{"compound": "Ba3La", "space_group": "#65", "method": "PET-OMat-S (machine-learned potential)", "mean atomic volume [A^3/atom]": 54.9}
{"compound": "Mg3NSb", "space_group": "#221", "system": "at 6 gigapascals", "method": "r²SCAN", "mean atomic volume [A^3/atom]": 15.4}
{"compound": "SrLa2SnO6", "space_group": "#148", "system": "[11-20] axis strained uniaxially by -1.5%", "method": "GGA-PBEsol", "theoretical energy gap [eV]": 3.70}
{"compound": "GeSc2Te4", "space_group": "#166", "system": "+1.5% (0001) biaxial strain", "method": "HSE06", "theoretical energy gap [eV]": 1.33}